First-principles data

Crystal	System	Method	Remark	Electron barrier (interface that the polarization points away from) [eV]	Electron barrier (interface that the polarization points toward) [eV]	Hole barrier (interface that the polarization points away from) [eV]	Hole barrier (interface that the polarization points toward) [eV]
slab of Pca2_1 ZrO2(111) in contact on both sides with the (111) surface of short-circuited vanadium electrodes	body-centred cubic V strained onto a film of 6 cation planes, atomically abrupt contacts, single-domain state, zero of polarisation at cubic fluorite	HSE06 band edges on the r2SCAN+rVV10 line-up	this method missed its lab check; an electrode reconstructed	1.27	1.43	4.23	4.08